According to r2SCAN+rVV10, a shorted capacitor of polar (Pca21) Hf0.5Zr0.5O2 (001) on Ti-ended TiN(111) and under Nb-ended NbN(111) (8 cation planes thick, ordered alloy, rock-salt TiN and rock-salt NbN strained to fit the film, abrupt single-domain model, polarization counted from cubic fluorite, polarized away from the top interface, planes counted from the interface that the polarization points away from) (remark: not checked against measurements; an electrode reconstructed; the film became distorted at an interface) has a mean cation Bader charge q_Bader in cation plane 1 of 2.28 e, a mean cation Bader charge q_Bader in cation plane 2 of 2.66 e, a mean cation Bader charge q_Bader in cation plane 3 of 2.67 e, a mean cation Bader charge q_Bader in cation plane 4 of 2.67 e, a mean cation Bader charge q_Bader in cation plane 5 of 2.67 e and a mean cation Bader charge q_Bader in cation plane 6 of 2.63 e.
According to r2SCAN+rVV10, a shorted capacitor of polar (Pca21) Hf0.5Zr0.5O2 (111) between Ru(0001) electrodes (6 cation planes thick, ordered alloy, hcp Ru strained to fit the film, abrupt single-domain model, polarization counted from cubic fluorite, with Mo in place of all the outermost cations and 1 O added for each outermost cation at its top interface, polarized toward the top interface, planes counted from the interface that the polarization points away from) (remark: not checked against measurements; the film became distorted at an interface) has a mean cation Bader charge q_Bader in cation plane 1 of 2.58 e, a mean cation Bader charge q_Bader in cation plane 2 of 2.67 e, a mean cation Bader charge q_Bader in cation plane 3 of 2.67 e, a mean cation Bader charge q_Bader in cation plane 4 of 2.67 e, a mean cation Bader charge q_Bader in cation plane 5 of 2.67 e and a mean cation Bader charge q_Bader in cation plane 6 of 2.17 e.
According to r2SCAN+rVV10, a ferroelectric o-phase (Pca21) ZrO₂ (001) layer between two grounded Ti-terminated TiN (111) contacts (8 cation planes thick, rock-salt TiN strained to fit the film, abrupt single-domain model, polarization counted from cubic fluorite, with 1 O removed for each outermost cation at its top interface, polarized away from the top interface, planes counted from the interface that the polarization points away from) (remark: not checked against measurements) has a mean cation Bader charge q_Bader in cation plane 1 of 1.64 e, a mean cation Bader charge q_Bader in cation plane 2 of 2.67 e, a mean cation Bader charge q_Bader in cation plane 3 of 2.68 e, a mean cation Bader charge q_Bader in cation plane 4 of 2.68 e, a mean cation Bader charge q_Bader in cation plane 5 of 2.68 e and a mean cation Bader charge q_Bader in cation plane 6 of 2.68 e.
According to r2SCAN+rVV10, a shorted capacitor of polar (Pca21) Hf0.5Zr0.5O2 (001) between Mo(110) electrodes (8 cation planes thick, ordered alloy, bcc Mo strained to fit the film, abrupt single-domain model, polarization counted from cubic fluorite, with Pt in place of the metal of the electrode's first plane at its top interface, polarized toward the top interface, planes counted from the interface that the polarization points away from) (remark: not checked against measurements; an electrode reconstructed) has a mean cation Bader charge q_Bader in cation plane 1 of 2.47 e, a mean cation Bader charge q_Bader in cation plane 2 of 2.67 e, a mean cation Bader charge q_Bader in cation plane 3 of 2.67 e, a mean cation Bader charge q_Bader in cation plane 4 of 2.67 e, a mean cation Bader charge q_Bader in cation plane 5 of 2.67 e and a mean cation Bader charge q_Bader in cation plane 6 of 2.67 e.
At the r2SCAN+rVV10 level, a shorted capacitor of tetragonal (P4mm) PbZr0.5Ti0.5O3 (001) between Rh-ended RhAl(001) electrodes (16 cation planes thick, ending in (Zr,Ti)O2 below and PbO above, ordered alloy, CsCl-type RhAl strained to fit the film, abrupt single-domain model, polarized toward the top interface, planes counted from the interface that the polarization points away from) (remark: not checked against measurements; the electrode is strained by up to 5.2%) shows a mean cation Bader charge q_Bader in cation plane 1 of 2.38 e, a mean cation Bader charge q_Bader in cation plane 2 of 1.41 e, a mean cation Bader charge q_Bader in cation plane 3 of 2.46 e, a mean cation Bader charge q_Bader in cation plane 4 of 1.40 e, a mean cation Bader charge q_Bader in cation plane 5 of 2.46 e and a mean cation Bader charge q_Bader in cation plane 6 of 1.40 e.
According to r2SCAN+rVV10, a ferroelectric o-phase (Pca21) Hf₀.₅Zr₀.₅O₂ (001) layer between two grounded Ti-terminated TiN (111) contacts (8 cation planes thick, ordered alloy, rock-salt TiN strained to fit the film, single domain, polarization counted from cubic fluorite, with Sn in place of all the outermost cations at its top interface, polarized toward the top interface, planes counted from the interface that the polarization points away from) (remark: not checked against measurements; an interface reacted) has a mean cation Bader charge q_Bader in cation plane 1 of 2.23 e, a mean cation Bader charge q_Bader in cation plane 2 of 2.66 e, a mean cation Bader charge q_Bader in cation plane 3 of 2.67 e, a mean cation Bader charge q_Bader in cation plane 4 of 2.67 e, a mean cation Bader charge q_Bader in cation plane 5 of 2.67 e and a mean cation Bader charge q_Bader in cation plane 6 of 2.67 e.
At the r2SCAN+rVV10 level, a shorted capacitor of polar (Pca21) ZrO2 (111) between Ru(0001) electrodes (6 cation planes thick, hcp Ru strained to fit the film, abrupt single-domain model, polarization counted from cubic fluorite, polarized from bottom to top, with one O vacancy just under cation plane 3 from the bottom (by its place in the cubic fluorite), on a site that is fourfold in the bulk, one per 46 Å², neutral cell, planes counted from the interface that the polarization points away from) (remark: not checked against measurements) shows a mean cation Bader charge q_Bader in cation plane 1 of 2.57 e, a mean cation Bader charge q_Bader in cation plane 2 of 2.64 e, a mean cation Bader charge q_Bader in cation plane 3 of 2.45 e, a mean cation Bader charge q_Bader in cation plane 4 of 2.68 e, a mean cation Bader charge q_Bader in cation plane 5 of 2.68 e and a mean cation Bader charge q_Bader in cation plane 6 of 2.51 e.
At the r2SCAN+rVV10 level, a shorted capacitor of wurtzite Ga0.67Sc0.33N (0001) between N-ended HfN(111) electrodes (8 cation planes thick, ordered alloy with zigzag chains of the rarer cation, rock-salt HfN strained to fit the film, abrupt single-domain model, planes counted from the interface that the polarization points away from) (remark: not checked against measurements; an electrode reconstructed) shows a mean cation Bader charge q_Bader in cation plane 1 of 1.70 e, a mean cation Bader charge q_Bader in cation plane 2 of 1.71 e, a mean cation Bader charge q_Bader in cation plane 3 of 1.70 e, a mean cation Bader charge q_Bader in cation plane 4 of 1.70 e, a mean cation Bader charge q_Bader in cation plane 5 of 1.70 e and a mean cation Bader charge q_Bader in cation plane 6 of 1.70 e.
At the r2SCAN+rVV10 level, a shorted Hf₀.₅Zr₀.₅O₂ FeCAP (Pca21 phase, (001) orientation) with RuAl(110) on both sides (8 cation planes thick, ordered alloy, CsCl-type RuAl strained to fit the film, abrupt single-domain model, polarization counted from cubic fluorite, with 1/2 O removed and 1/2 N added for each outermost cation at its top interface, polarized away from the top interface, planes counted from the interface that the polarization points away from) (remark: not checked against measurements) shows a mean cation Bader charge q_Bader in cation plane 1 of 2.48 e, a mean cation Bader charge q_Bader in cation plane 2 of 2.67 e, a mean cation Bader charge q_Bader in cation plane 3 of 2.67 e, a mean cation Bader charge q_Bader in cation plane 4 of 2.67 e, a mean cation Bader charge q_Bader in cation plane 5 of 2.67 e and a mean cation Bader charge q_Bader in cation plane 6 of 2.67 e.
According to r2SCAN+rVV10, a shorted capacitor of wurtzite Zn0.67Mg0.33O (0001) between Hf(0001) electrodes (8 cation planes thick, ordered alloy with zigzag chains of the rarer cation, hcp Hf strained to fit the film, single domain, planes counted from the interface that the polarization points away from) (remark: not checked against measurements; an interface reacted) has a mean cation Bader charge q_Bader in cation plane 1 of 0.19 e, a mean cation Bader charge q_Bader in cation plane 2 of 1.40 e, a mean cation Bader charge q_Bader in cation plane 3 of 1.40 e, a mean cation Bader charge q_Bader in cation plane 4 of 1.41 e, a mean cation Bader charge q_Bader in cation plane 5 of 1.41 e and a mean cation Bader charge q_Bader in cation plane 6 of 1.41 e.
At the r2SCAN+rVV10 level, a shorted capacitor of wurtzite AlN (0001) between Ru(0001) electrodes (8 cation planes thick, hcp Ru strained to fit the film, abrupt single-domain model, with 2/3 N added for each outermost cation at its top interface, polarized away from the top interface, planes counted from the interface that the polarization points away from) (remark: not checked against measurements) shows a mean cation Bader charge q_Bader in cation plane 1 of 2.39 e, a mean cation Bader charge q_Bader in cation plane 2 of 2.39 e, a mean cation Bader charge q_Bader in cation plane 3 of 2.40 e, a mean cation Bader charge q_Bader in cation plane 4 of 2.40 e, a mean cation Bader charge q_Bader in cation plane 5 of 2.40 e and a mean cation Bader charge q_Bader in cation plane 6 of 2.40 e.
At the r2SCAN+rVV10 level, a wurtzite AlN(0001) thin film sandwiched between MoSi₂(110) electrodes under short-circuit conditions (8 cation planes thick, tetragonal MoSi2 strained to fit the film, abrupt single-domain model, polarized from bottom to top, with one N vacancy in the outermost layer at the top interface, one per 75 Å², neutral cell, planes counted from the interface that the polarization points away from) (remark: not checked against measurements; an electrode reconstructed) shows a mean cation Bader charge q_Bader in cation plane 1 of 2.39 e, a mean cation Bader charge q_Bader in cation plane 2 of 2.40 e, a mean cation Bader charge q_Bader in cation plane 3 of 2.40 e, a mean cation Bader charge q_Bader in cation plane 4 of 2.40 e, a mean cation Bader charge q_Bader in cation plane 5 of 2.40 e and a mean cation Bader charge q_Bader in cation plane 6 of 2.40 e.